Computed values

[r2SCAN+rVV10] hydrogenated amorphous silicon, with 10% H (modelled as H12Si108), reaction Si-H + HBr → Si-Br + H2 of one molecule with one Si-H bond, at one 1.49 Å bond picked for a low transition state, with the attacked Si bonded to H at 1.49, Si at 2.32, Si at 2.32 and Si at 2.35 Å, and the leaving H to 1 Si, at the transition state (remark: a learned potential made the glass; other bonds change too; the highest of 3 saddles; a higher saddle may lie on the way): net Bader charge of the silicon atom under attack = -0.02 e, Bader charge on the leaving H atom = -0.47 e, Bader charge on the Br atom of the molecule = -0.45 e, Bader effective charge of the H atom that undergoes transfer = 0.25 e
[r2SCAN+rVV10] amorphous SiO2 network averaging 1/6 OH group per Si atom (model stoichiometry Si36O75H6), reaction Si-O + H2S → Si-SH + H-O of one molecule with one Si-O bond, in the pre-reactive complex for attack at Si in 4-fold O coordination, at a typical 1.59 Å bond to a leaving O that links 2 Si at an angle of 172° (remark: the glass is a bond-switching model): net Bader charge of the silicon atom under attack = 3.27 e, Bader charge on the leaving O atom = -1.65 e, Bader charge on the S atom of the molecule = 0.06 e, Bader effective charge of the H atom that undergoes transfer = -0.04 e
[r2SCAN+rVV10] hydrogenated amorphous silicon carbide (a-SiC:H, 42 at.% H, Si40C44H60 cell), reaction Si-H + HBr → Si-Br + H2 of one molecule with one Si-H bond, at one 1.5 Å bond picked for a low transition state, with the attacked Si bonded to 1 H and 3 C, and the leaving H to 1 Si, in the product (remark: the glass is a bond-switching model): net Bader charge of the silicon atom under attack = 2.62 e, Bader charge on the Br atom of the molecule = -0.69 e